First-principles data

Q: What does r2SCAN+rVV10 give for a shorted capacitor of tetragonal (P4mm) PbTiO3 (001) on SrO-ended SrRuO3(001) and under SrO-ended SrVO3(001) (17 cation planes thick, ending in TiO2, cubic perovskite SrRuO3 and cubic perovskite SrVO3 strained to fit the film, abrupt single-domain model, polarized away from the top interface, reached by spontaneous reversal from the opposite polarity, at the interface that the polarization points toward) (remark: not checked against measurements; the film reconstructed here)?
A: The distance along the interface normal from the film's last cations to the 1st electrode layer is 1.94 Å, the Δz_buckling (first electrode layer) is 0.26 Å, the Bader charge summed over the near half of the electrode, per interface area is -0.19 e/nm², the mean Bader charge q_Bader of the film's outermost O is -1.29 e and the maximum vertical offset Δz of the film's O from its outermost cations (positive toward the electrode) is -0.18 Å.